Calculated properties

Formula	Symmetry	Case	Functional	Remark	Result
the Σ9 (111)/(-1-15)[1-10] asymmetric tilt grain boundary in fcc Ir	-	-	DFT-PBEsol	the same calculation in r2SCAN missed its lab check	grain boundary energy 1.618 J m-2
InGaZnO4	P2/m	interstitial F next to interstitial H, with its cations ordered, net spin 1 μB at charge +1 and 0 μB at charge 0	HISS	the same atoms are lower as another defect; such values missed their lab check	E_rel (q = +1, from the q = 0 geometry) 1.27 eV; mean number of phonons emitted (Huang–Rhys factor) on relaxing in charge state +1 from the charge 0 geometry 39; 1D effective phonon energy ħΩ, charge +1, +1/0 CCD 29 meV; E_rel (q = 0, from the q = +1 geometry) 1.53 eV; mean number of phonons emitted (Huang–Rhys factor) on relaxing in charge state 0 from the charge +1 geometry 42; 1D effective phonon energy ħΩ, charge 0, +1/0 CCD 33 meV
S substituting for Ru at the Σ5 (210)[001] symmetric tilt grain boundary in CsCl-type RuAl	-	substituting on the most compressed Ru site, one solute atom per 1.19 nm²	DFT-r2SCAN	not checked against measurements	impurity segregation energy with respect to a substitutional lattice site in bulk RuAl (negative if bound) -0.14 eV
P solute at the (10-11)[1-210] symmetrical tilt grain boundary in hcp Ru	-	one solute atom per 0.66 nm²	DFT-r2SCAN	this method missed its lab check	solute segregation energy to the lowest-energy site from a substitutional site in bulk Ru (negative if bound) -1.13 eV
β-Si3N4	-	C atom occupying a N lattice site adjacent to a P atom occupying a Si lattice site (C_N–P_Si), charge 0, on the N site with 3 Si at 1.73 to 1.74 Å, atom: P with 1 C at 1.66 Å and 3 N at 1.69 Å, part of the defect	HSE06 ΔSCF on r2SCAN geometries	such values missed their lab check, which had only other elements	P 2p binding energy minus that of phosphorus substituting for silicon in charge state +1 -1.62 eV
B2H6 adsorption on fluorinated monoclinic HfO2(001), bridging F coverage 7.6 nm⁻²	-	coverage 0.95 per nm², intact	rev-vdW-DF2//r2SCAN+rVV10	not checked against measurements; one of several forms of this termination; the surface is metastable, as it has a lower form; at best metastable, as a reacted form is lower in r2SCAN+rVV10	energy of adsorption, negative when adsorption is favorable -0.45 eV
dissociation step *CHCHCHC → *C2H2 + *CHC on the (110) facet of RhAl terminated by both Al and Rh	-	-	optB88-vdW//rev-vdW-DF2	the same calculation in rev-vdW-DF2 missed its lab check; a much lower path may exist	ETS − EIS, with the adsorbed reactant as initial state 1.43 eV
reaction Mo((CH3)3CN)2(N(CH3)2)2(g) + 3/2 CH3OH(g) → Mo(s) + 4 HCN(g) + 3/2 CO(g) + 8 CH4(g)	-	-	ωB97M(2) with measured sublimation enthalpies	the same calculation in ωB97M-V missed its lab check	enthalpy change of the reaction at 298 K 1.87 eV
the 180° domain wall on (10-10) in wurtzite GaN	-	the zigzag inversion boundary IDB*, at -4% biaxial strain across the polar axis	r2SCAN+rVV10	not checked against measurements	wall energy 424.7 mJ/m²; energy barrier for domain-wall motion by one step, per unit area 797.6 mJ/m²; electric field that suppresses the barrier to collective motion of the entire domain wall at 0 K 36 MV/cm; polarization difference across the domain wall 304.4 μC/cm²
pristine W(110)	-	MoOCl4 adsorbed on a full inhibitor layer of butanethiol (bound by BuSH → C4H9* + S* + ½ H2; 2.7 per nm²), 1.48 nm² cell	r2SCAN+rVV10	the inhibitors move aside, over an unknown barrier	shortest distance from the molecule's Cl to the surface's W 2.57 Å; z(Mo, precursor) − z(top heavy atom, undisturbed layer) -0.2 Å; net molecular charge in the adsorbed state (Bader partitioning) -1.00 e
Mg in place of one Al atom 2.1 Å below the Al/Ni-terminated NiAl(110) surface	-	-	RPBE on rescaled rev-vdW-DF2 geometries	the same calculation in rev-vdW-DF2 missed its lab check on pure metals	E_sub (Mg replacing Al, solid Mg and Al as references) 0.99 eV; segregation energy relative to the equivalent site 4.2 Å below the surface (negative if this site is favored) 0.11 eV
single adatom of Co on Ta(110) with one quarter of its top-layer sites taken by In	-	-	RPBE	not checked against measurements; functionals disagree on its spin; the added element's arrangement is assumed	ΔE_hop, easy direction 1.271 eV; activation energy for adatom exchange with a surface atom 0.752 eV
Al/Ir-terminated IrAl(110) with adsorbed Al(C2H5)3Cl	-	-	r2SCAN+rVV10//rev-vdW-DF2	the same calculation in rev-vdW-DF2 missed its lab check; a bond is so stretched that an adsorbate may be little more than its pieces; some starts fell apart, so it may be short-lived	ΔE_form (ref. Al(s), CH4(g), HCl(g), H2(g)) 1.53 eV
ZnCl2(ads) on clean Cu(111)	-	coverage 1.14 per nm², intact	rev-vdW-DF2	the same calculation in r2SCAN+rVV10 missed its lab check; at best metastable, as a reacted form is lower in r2SCAN+rVV10	energy of adsorption, negative when adsorption is favorable -1.27 eV
Cl diffusion along the coincidence interface of Mo(110) with Ti-terminated TiN(111)	-	matched at 14:13 surface cells, rotated by 0.8°, TiN strained by 0.2% and -2.7%	RPBE	the same calculation in r2SCAN missed its lab check; an idealized interface	E(substitutional Cl) − E(most stable Cl state there) 0.00 eV; E(Cl interstitial or interstitialcy) − E(most stable Cl state there) 0.52 eV
H-terminated Si(100)-(2×1), one H per dimer atom	-	etch step (*Si)2(*SiH)SiH + HBr(g) → (*Si)2(*SiH)SiBr + H2(g) (HBr replacing H), 1.18 nm² cell	rev-vdW-DF2//r2SCAN+rVV10	not checked against measurements	E_ads of the reactant prior to reaction (more negative = stronger binding) -0.17 eV; ΔEr from isolated reactants to desorbed products -0.92 eV; ΔE from separated reactants to adsorbed products, prior to desorption -0.97 eV; product desorption energy 0.05 eV
orthorhombic B4 V3	No. 71	(011) top surface, current along [100], single crystal with fully diffuse surfaces	r2SCAN + a Boltzmann size-effect model	not checked against measurements; its bulk resistivity comes from a calculation that missed its lab check	film resistivity ρ at t = 5 nm, T = 295 K 17.3 μΩ-cm; film resistivity ρ at t = 10 nm, T = 295 K 12.9 μΩ-cm; film resistivity ρ at t = 20 nm, T = 295 K 10.6 μΩ-cm
polar orthorhombic (Pca21) ZrO2 with Yb on 18.8% of the cation sites and compensating vacancies on 4.69% of the O sites	-	stress-free, one quasi-random Zr26Yb6O61 cell, single domain, axis 1 the long one and 3 along the polarization as counted from fluorite	DFT-r2SCAN	not checked against measurements; the polar phase is strongly distorted; functionals disagree widely	piezoelectric constant e33 0.24 C/m²
Hf_Ir in IrSi(011) (Si-terminated, site depth 0.8 Å)	-	axes b < a < c	RPBE on rescaled rev-vdW-DF2 geometries	the same calculation in rev-vdW-DF2 missed its lab check on pure metals; reference state: a whole plane shifted sideways, so it may depend on the slab's size	segregation energy relative to the equivalent site 3.5 Å below the surface (negative if this site is favored) 0.27 eV
reaction Mo(NH2)Cp2* → MoCp2(NH)* + H* on Mo/N-terminated β-Mo2N(001)	-	-	harmonic transition-state theory on rev-vdW-DF2	this method missed its lab check on barriers; the program warned about an electronic state	base-10 logarithm of the per-site reverse rate constant in s⁻¹ at 300 °C and unit coverages 2.1
1H-NbS2 monolayer, free-standing, with one top-side S point vacancy and one Sc atom	-	-	RPBE on rev-vdW-DF2 geometries	the same calculation in r2SCAN+rVV10 missed its lab check; a site away from the opening is lower	binding energy at the most stable site, relative to the free atom (positive = bound) 5.55 eV; ΔE at the most stable site, relative to an adatom on the defect-free sheet 0.60 eV
F-43m SiGe with [Sn_Si] = 1.5×10²¹ cm⁻³ (6.25% of Si sites)	-	ordered alloy, periodic array of neutral dopants, at the undoped r2SCAN lattice, no spin-orbit coupling	DFT-r2SCAN	not checked against measurements	number of delocalized host-band carriers per dopant atom 0.00
an adatom of Ni on free-standing monolayer 1T-PtSe2	-	-	rev-vdW-DF2	-	stable defect charge q (EF = midgap) 0.00 e
Pca2_1 Hf0.5Zr0.5O2(001) ferroelectric capacitor with RhAl(110) top and bottom electrodes in short circuit	-	8 cation planes thick, ordered alloy, CsCl-type RhAl strained to fit the film, abrupt single-domain model, polarization counted from cubic fluorite, polarized from bottom to top, with one O moved from the film's outermost layer into the electrode at the bottom interface, one per 79 Å², neutral cell, planes counted from the interface that the polarization points away from	r2SCAN+rVV10	not checked against measurements; an electrode reconstructed	defect-induced band-edge shift in cation plane 1 (referenced to EF) -0.04 eV; defect-induced band-edge shift in cation plane 2 (referenced to EF) -0.06 eV; defect-induced band-edge shift in cation plane 3 (referenced to EF) -0.06 eV; defect-induced band-edge shift in cation plane 4 (referenced to EF) -0.03 eV; defect-induced band-edge shift in cation plane 5 (referenced to EF) -0.02 eV; defect-induced band-edge shift in cation plane 6 (referenced to EF) -0.01 eV